Calculations on InKB2N2 in #194 with r2SCAN meta-GGA yield a formation energy of -0.98 eV per atom.
With r²SCAN+U, we obtain for the (2-1-16) CaFe2Sb2P6O24 surface in #148 a surface energy of 1.09 J/m².
Calculations on the (101) ordered Hf0.5Zr0.5O2 surface in #119 with r2SCAN meta-GGA yield a surface energy of 1.05 J/m².
With r2SCAN meta-GGA, we obtain for ordered Sr0.5Ca0.5LaSbTe in #139 a formation energy of -1.72 eV per atom.
With the study of adsorption in HSE06 (starting from r²SCAN+rVV10's structures), we obtain for the (100) V2Ni2CuLiO8 surface in #12 (slab: large) an adsorption energy of CO by HSE06 of -0.50 eV.
With r2SCAN meta-GGA, we obtain for W4NiCuO11Te2 in #119 a formation energy of -1.79 eV per atom.
With r2SCAN meta-GGA, we obtain for CdGeN2 in #33 a volume of 13.1 Å³ per atom.
Calculations on ordered Mg0.25Cd0.25Zn0.5Te in #121 with HSEsol yield a volume of 30.6 Å³ per atom.